Calculated properties

Calculations on the Au<sub>3</sub>Ag<sub>2</sub> (110) surface [I4/mmm, tetragonal] (4.0 Å thin film) with HSE06 hybrid DFT (remark: doubtful: it includes the strain energy of another functional's geometry) yield a γ<sub>surf</sub> of 0.96 J/m2.